{"formula": "orthorhombic RbCu2VS4", "sg": "Ama2, No. 40", "xc": "DFT (r2SCAN)", "reaction energy for loss of solid sulfur [eV per S atom]": 1.13, "first-step mass loss due to S release [%]": 10.9}
{"formula": "KBiP2S6", "sg": "P21", "xc": "r2SCAN+rVV10", "reaction energy for loss of solid sulfur [eV per S atom]": 0.62, "first-step mass loss due to S release [%]": 19.1}